geikielite (MgTiO3) in R-3 / PBEsol+DMFT / largest persistent d-electron local moment in the paramagnet: 0.023 μB / maximum equal-time d-shell moment: 1.169 μB
Fe5Co4Pd intermetallic in P4/m / MACE-MPA-0 (machine-learned potential) / E_f: -0.02 eV/atom
Zn3HgS3Se in R3m, neutral zinc on the mercury site, 32-atom cell / HSE / theoretical width of the largest electronic gap close to EF: 1.980 eV / theoretical energy separation between the highest filled and lowest empty states: 1.980 eV
ordered Cu2Te0.5Se2.5 in Pmmn, iodine substitutional on selenium (next to 4 Cu), 1 in 20 / r²SCAN / electronic DOS in a window of about ±0.4 eV centered on the Fermi energy: 0.578 states/eV per atom